Computed values

- silicon dangling bond backed by two Si and one Ge near the interface of SiO2 on Si0.75Ge0.25(110) biaxially strained to Si, 0.8 Å into the Si0.75Ge0.25 from interface 2, total charge 0, reaction: Si• + HF → Si-F + H: r2SCAN+rVV10 (remark: one path at one site in one model; the released atom ends up bonded, not free; not checked against measurements) energy of the initial state relative to the neutral dangling bond alone and HF in the gas -0.26 eV, energy of the transition state relative to the neutral dangling bond alone and HF in the gas 1.07 eV, energy of the final state relative to the neutral dangling bond alone and HF in the gas -0.22 eV
- a Ga dangling bond (backed by two As and one O) near the interface of Al2O3 on Ga-terminated GaAs(001), 0.8 Å into the GaAs from interface 1, the upper cation-terminated (001) face of GaAs against Al2O3, total charge 0, reaction: among the atoms of Ga• + HF, a step that breaks As-Ga, Al-O and F-H and forms Al-F: RPBE (remark: one path at one site in one model; the start is hardly a minimum; not checked against measurements) energy of the initial state relative to the neutral dangling bond alone and HF in the gas 0.67 eV